Calculated properties

## Mo(CH3C(O)CC(CH3)O)(acac)2 adsorbed on Mo(110), acac: acetylacetonate
rev-vdW-DF2 results
remark: some starts fell apart, so it may be short-lived
r_max(C–O), adsorbate-internal bonds: 1.44 Å
C–H bond length in the adsorbate: 1.15 Å
Mo–C bond length in the adsorbate: 2.30 Å

## homogeneous gas-phase silylation step SiH2I2 + SiH4 → SiH3SiHI2 + H2
ωB97M-V//ωB97X-D3(BJ) results
Eckart tunneling correction factor for the highest transition state at 100 °C: 4.6
Eckart tunneling correction factor for the highest transition state at 200 °C: 2.3
Eckart tunneling correction factor for the highest transition state at 300 °C: 1.7
Eckart tunneling correction factor for the highest transition state at 400 °C: 1.5

## amorphous In-Zn mixed oxide with a molar In-to-Zn ratio of 1:1, Zn atom (bonded to 4 O at 1.93 to 2.15 Å), pristine, quenched model 4
r2SCAN with semicore states results
remark: such values missed their lab check; a learned potential made the glass
QCC C_Q for Zn-67: 14.8 MHz

## InGaZnO4 (space group P2/m), Al_Ga-V_O, Ga and Zn ordered in rows, charge +2, on the O site with 1 Ga at 1.94 Å and 3 In at 2.21 to 2.23 Å, atom: Al with 4 O at 1.73 to 1.81 Å, part of the defect
r2SCAN ΔSCF results
remark: such values missed their lab check, which had only other elements
Al 2p core-level shift with respect to Al_Ga in the 0 charge state: 0.36 eV
initial-state term of ΔEB(Al 2p) (reference: Al on the Ga site, defect charge 0): 0.30 eV
final-state relaxation contribution to the Al 2p BE shift (reference: Al on the Ga sublattice at charge 0): 0.06 eV

## model native oxide of Cu: Cu2O(100), bridging OH coverage 5.6 per nm², (benzene)(1,3-cyclohexadiene)ruthenium adsorbed, 10 Pa gas pressure, 1.43 nm² cell
transition-state theory on optB88-vdW//r2SCAN+rVV10 results
remark: not checked against measurements
lg θeq for molecular adsorption at 250 °C, with no reactions considered: -5.0

## Al on Ti's site in a stack of amorphous Ta2O5 between TiN(001) electrodes with 5.2 more O per nm², in the electrode's outer plane at interface 1, at a site bonded to 5 N + 1 O, 8.6×10¹³ per cm²
HSE06 results
remark: one site in one model
Bader charge on Al: 2.53 e

## N/Ti-terminated TiN(100) with an adlayer of C atoms, 1.07 nm² surface supercell
rev-vdW-DF2 results
remark: the surface itself rearranges
Φ(θ = 5.6 nm⁻²): 4.98 eV
Δq_Bader per adsorbate (mean, negative for electron gain) at 5.6 nm⁻²: -0.27 e
Φ(θ = 9.3 nm⁻²): 5.39 eV
Δq_Bader per adsorbate (mean, negative for electron gain) at 9.3 nm⁻²: -0.29 e
Φ(θ = 11.2 nm⁻²): 4.79 eV
Δq_Bader per adsorbate (mean, negative for electron gain) at 11.2 nm⁻²: -0.39 e

## isolated neutral La–La atom pair, lowest-lying state found, measured from the free-atom dissociation limit
scalar-relativistic ωB97M-V results
remark: not checked against measurements
two-body interaction energy at 2.4 Å separation: -1.926 eV
two-body interaction energy at 2.6 Å separation: -2.289 eV